DFT results

r2SCAN-D4//ωB97X-D3(BJ) gives the reaction RhH(PF<sub>3</sub>)(g) + e⁻ → RhH(g) + PF<sub>3</sub>⁺(g) + 2e⁻ (remark: not checked against measurements) a thermochemical threshold energy at 0 K of 13.29 eV. B2GP-PLYP-D3(BJ)//ωB97X-D3(BJ) gives the gas-phase dissociative ionization e⁻ + CHF2I → CF2I⁺ + H + 2 e⁻ (remark: this method's mean absolute error is over its lab check's limit) a thermochemical threshold energy at 0 K of 12.16 eV. ωB97M-V//ωB97X-D3(BJ) predicts that the gas-phase dissociative electron attachment e⁻ + Se(OH)(OMe) → Se(OMe)⁻ + OH (remark: not checked against measurements) has a thermochemical threshold energy at 0 K of 1.03 eV. ωB97M-V//ωB97X-D3(BJ) predicts that the gas-phase dissociative ionization e⁻ + MoO2Cl(OMe) → MoO2(OMe) + Cl⁺ + 2 e⁻ (remark: not checked against measurements) has a thermochemical threshold energy at 0 K of 17.19 eV. r2SCAN-D4//ωB97X-D3(BJ) predicts that the gas-phase dissociative ionization e⁻ + AlMe2(OH2) → AlMe(OH2)⁺ + CH3 + 2 e⁻ (remark: not checked against measurements) has a thermochemical threshold energy at 0 K of 8.52 eV. ωB97M-V//ωB97X-D3(BJ) gives the gas-phase dissociative electron attachment e⁻ + AlH(NMe2)2 → Al(NMe2)2⁻ + H (remark: not checked against measurements) a thermochemical threshold energy at 0 K of 2.53 eV. B2GP-PLYP-D3(BJ)//ωB97X-D3(BJ) predicts that the gas-phase dissociative ionization e⁻ + ZnMe2(NCMe) → ZnMe2⁺ + MeCN + 2 e⁻ (NCMe: acetonitrile) (remark: not checked against measurements) has a thermochemical threshold energy at 0 K of 9.08 eV. r2SCAN-D4//ωB97X-D3(BJ) predicts that the gas-phase ion-pair formation e⁻ + MoCpH → MoH⁺ + Cp⁻ + e⁻ (remark: not checked against measurements; a ground state's spin is unsure) has a thermochemical threshold energy at 0 K of 9.00 eV. B2GP-PLYP-D3(BJ)//ωB97X-D3(BJ) gives the gas-phase dissociative electron attachment e⁻ + SeO2Br → SeOBr⁻ + O (remark: not checked against measurements; a ground state's spin is unsure) a thermochemical threshold energy at 0 K of 0.14 eV. PBE0-D3(BJ)//ωB97X-D3(BJ) predicts that the gas-phase dissociative electron attachment e⁻ + SiMe3(SMe) → SiMe2(SMe)⁻ + CH3 (remark: not checked against measurements) has a thermochemical threshold energy at 0 K of 2.54 eV. B2GP-PLYP-D3(BJ)//ωB97X-D3(BJ) predicts that the gas-phase dissociative electron attachment e⁻ + iBu → Me2C=CH2 + H⁻ (parent molecule: isobutyl radical) (remark: not checked against measurements) has a thermochemical threshold energy at 0 K of 0.72 eV. ωB97M-V//ωB97X-D3(BJ) gives the gas-phase EI fragmentation Se(CF<sub>3</sub>)Cl + e⁻ → [Se(CF<sub>3</sub>)]⁺ + Cl + 2e⁻ (remark: not checked against measurements) a thermochemical threshold energy at 0 K of 12.54 eV. CCSD(T)//ωB97X-D3(BJ) gives the MoOI + O⁻ channel of DEA to gaseous MoO<sub>2</sub>I (remark: not checked against measurements; some of this molecule's thresholds have a large triples correction) a thermochemical threshold energy at 0 K of 4.95 eV. r2SCAN-D4//ωB97X-D3(BJ) gives the gas-phase dipolar dissociation e⁻ + BaO → Ba⁺ + O⁻ + e⁻ (remark: not checked against measurements) a thermochemical threshold energy at 0 K of 9.65 eV. r2SCAN-D4//ωB97X-D3(BJ) gives the gas-phase dissociative ionization e⁻ + Ir(Me-amd)(C2H4) → Ir(C2H4) + Me-amd⁺ (rearranged) + 2 e⁻ (Me-amd: N,N'-dimethylacetamidinato) (remark: not checked against measurements) a thermochemical threshold energy at 0 K of 11.83 eV. r2SCAN-D4//ωB97X-D3(BJ) gives electron-impact ion-pair formation from gas-phase Co(CO)<sub>3</sub> producing Co(CO)<sub>2</sub>⁻ and CO⁺ (remark: not checked against measurements; a ground state's spin is unsure) a thermochemical threshold energy at 0 K of 14.54 eV. PBE0-D3(BJ)//ωB97X-D3(BJ) predicts that the gas-phase dissociative electron attachment e⁻ + Sn(NHMe)(NEtMe) → Sn(NEtMe)⁻ + NHMe (remark: not checked against measurements) has a thermochemical threshold energy at 0 K of 2.05 eV. CCSD(T)//ωB97X-D3(BJ) predicts that the gas-phase EI fragmentation WH<sub>2</sub>Cl + e⁻ → [WHCl]⁺ + H + 2e⁻ (remark: not checked against measurements) has a thermochemical threshold energy at 0 K of 11.11 eV. CCSD(T)//ωB97X-D3(BJ) gives NH<sub>2</sub>⁻ formation from gaseous V(NH<sub>2</sub>)<sub>2</sub> by electron-induced ion-pair dissociation, leaving V(NH<sub>2</sub>)⁺ (remark: not checked against measurements) a thermochemical threshold energy at 0 K of 9.74 eV. ωB97M-V//ωB97X-D3(BJ) gives the gas-phase dipolar dissociation e⁻ + SeH → Se⁺ + H⁻ + e⁻ (remark: not checked against measurements) a thermochemical threshold energy at 0 K of 12.14 eV. r2SCAN-D4//ωB97X-D3(BJ) predicts that gas-phase H⁺ formation via e⁻ + BiH → Bi + H⁺ + 2e⁻ (remark: not checked against measurements) has a thermochemical threshold energy at 0 K of 15.83 eV. CCSD(T)//ωB97X-D3(BJ) predicts that the gas-phase electron-impact dissociative ionization SF<sub>3</sub>Cl + e⁻ → Cl⁺ + SF<sub>3</sub> + 2e⁻ (remark: not checked against measurements) has a thermochemical threshold energy at 0 K of 15.28 eV. ωB97M-V//ωB97X-D3(BJ) gives the electron-induced fragmentation of a free Co(C<sub>2</sub>H<sub>4</sub>) molecule into a singly charged cobalt cation, neutral C<sub>2</sub>H<sub>4</sub> and 2 outgoing electrons (remark: not checked against measurements; a ground state's spin is unsure; spin-contaminated) a thermochemical threshold energy at 0 K of 8.06 eV. B2GP-PLYP-D3(BJ)//ωB97X-D3(BJ) gives the gas-phase dissociative electron attachment e⁻ + NiH(acac) → Ni(acac) + H⁻ (acac: acetylacetonato) (remark: not checked against measurements) a thermochemical threshold energy at 0 K of 1.28 eV. CCSD(T)//ωB97X-D3(BJ) predicts that the reaction Co(CO)(NO)(g) + e⁻ → Co(CO)(g) + NO⁺(g) + 2e⁻ (remark: not checked against measurements; some of this molecule's thresholds have a large triples correction) has a thermochemical threshold energy at 0 K of 11.27 eV. PBE0-D3(BJ)//ωB97X-D3(BJ) gives the gas-phase dissociative ionization e⁻ + YH(OMe)2 → Y(OMe)2 + H⁺ + 2 e⁻ (remark: not checked against measurements) a thermochemical threshold energy at 0 K of 16.39 eV. ωB97M-V//ωB97X-D3(BJ) predicts that the gas-phase ion-pair formation e⁻ + AlCl2(NHtBu) → AlCl(NHtBu)⁺ (rearranged) + Cl⁻ + e⁻ (remark: not checked against measurements) has a thermochemical threshold energy at 0 K of 8.00 eV. ωB97M-V//ωB97X-D3(BJ) gives the gas-phase dissociative electron attachment e⁻ + C5Me5H → C9H13⁻ (SMILES CC1=C(C)C(C)=C(C)[CH]1) + CH3 (parent molecule: pentamethylcyclopentadiene) (remark: not checked against measurements) a thermochemical threshold energy at 0 K of 1.58 eV. r2SCAN-D4//ωB97X-D3(BJ) gives the CHF<sub>2</sub>CF⁻ + F dissociation channel of electron attachment to an isolated CHF<sub>2</sub>CF<sub>2</sub> molecule (parent molecule: 1,1,2,2-tetrafluoroethyl radical) (remark: not checked against measurements) a thermochemical threshold energy at 0 K of 3.38 eV. CCSD(T)//ωB97X-D3(BJ) gives the gas-phase dissociative electron attachment e⁻ + BMe2(NEtMe) → BMe(NEtMe)⁻ + CH3 (remark: not checked against measurements) a thermochemical threshold energy at 0 K of 4.32 eV. PBE0-D3(BJ)//ωB97X-D3(BJ) gives the gas-phase EI fragmentation WOF<sub>2</sub> + e⁻ → [WF<sub>2</sub>]⁺ + O + 2e⁻ (remark: not checked against measurements) a thermochemical threshold energy at 0 K of 15.76 eV. ωB97M-V//ωB97X-D3(BJ) predicts that the gas-phase electron-impact dissociative ionization NbF<sub>5</sub>(OH<sub>2</sub>) + e⁻ → F⁺ + NbF<sub>4</sub>(OH<sub>2</sub>) + 2e⁻ (remark: not checked against measurements) has a thermochemical threshold energy at 0 K of 22.74 eV.